First-principles data

VRhGa (space group I4mm, No. 107) by MACE-MPA-0 (machine-learned potential) (remark: without LO-TO splitting) -> highest-frequency Γ mode without LO–TO splitting 245 cm-1
HfTeSe2S2 (space group P-1, No. 2) by LDA -> formation enthalpy -0.8 eV atom⁻¹
ordered In0.5Al0.5 (space group Cmcm, No. 63) by GGA-PBEsol -> bulk modulus B_0 53 GPa
hexagonal WSi2 (space group P6222), -0.5% uniaxial strain along [1-100] by r²SCAN -> energy difference ΔE with respect to the unstrained lattice 0.438 meV atom⁻¹, uniaxial stress (+ tensile, − compressive) -2.116 GPa
Na3TeF (space group Pm-3m, No. 221) by LDA -> softest optical mode frequency at q = 0 (negative if unstable) 116.2 cm-1
ScAgAlSn (space group Pmmm, No. 47) by GGA-PBEsol -> atomic volume 19 Å^3/atom
ordered In0.25Al0.75P (space group Amm2, No. 38), at 6 gigapascals by PET-MAD-S 1.6+D3(BJ) (machine-learned potential) -> atomic volume 20 Å^3/atom
tantalum monoarsenide (space group Immm, No. 71), in the unit cell of TaSi by r²SCAN -> density of electronic states g(E) within roughly 0.2 eV on either side of the Fermi level 0.558 states/eV per atom, average band velocity magnitude at E_F 5.434 10⁵ m/s, Drude plasma energy ħω_p averaged over directions 5.460 eV, direction-averaged ρλ 9.878 10⁻¹⁶ Ω m²
PbMgSnSe3 (space group Imm2, No. 44) by MACE-MPA-0 (machine-learned potential) (remark: without LO-TO splitting) -> highest-frequency Γ mode without LO–TO splitting 193 cm-1
potassium indium double tungstate (space group P-3m1, No. 164) by GGA-PBEsol -> calculated lowest direct band-gap energy E_dir 4.648 eV
CdAlBiTe (space group Cm) by r2SCAN+D3(BJ)-ATM -> atomic volume 33 Å^3/atom
MgYScHfO6 (space group R3), -3.6% biaxial strain in the (0001) plane, other dimensions held by GGA-PBEsol -> softest optical mode frequency at q = 0 (negative if unstable) 155.0 cm-1, orientationally averaged electronic relative permittivity ε_r,∞ 4.370, mean long-wavelength refractive index 2.090, linear birefringence (e-ray index minus o-ray index) -0.030